DFT results

Q: What does B3LYP give for CdAlBiTe [R3m]?
A: The cell volume per atom is 35.1 Å³/atom.

Q: What does r2SCAN give for BaZnB₂O₅ [C2]?
A: The cell volume per atom is 13.2 Å³/atom.